DFT results

[HSE06] HfO2 (Pca21), Si on Hf's site next to Ti on Hf's site: binding energy for (Si_{Hf}–Ti_{Hf})⁺¹ formed from Si_{Hf}⁺¹ + Ti_{Hf}⁰ (energy cost of separating the pair) = 0.36 eV, binding energy for (Si_{Hf}–Ti_{Hf})⁰ formed from Si_{Hf}⁰ + Ti_{Hf}⁰ (energy cost of separating the pair) = 0.47 eV, binding energy for (Si_{Hf}–Ti_{Hf})⁻¹ formed from Si_{Hf}⁰ + Ti_{Hf}⁻¹ (energy cost of separating the pair) = 0.30 eV, binding energy for (Si_{Hf}–Ti_{Hf})⁻² formed from Si_{Hf}⁻¹ + Ti_{Hf}⁻¹ (energy cost of separating the pair) = 0.12 eV, binding energy for (Si_{Hf}–Ti_{Hf})⁻³ formed from Si_{Hf}⁻² + Ti_{Hf}⁻¹ (energy cost of separating the pair) = -0.03 eV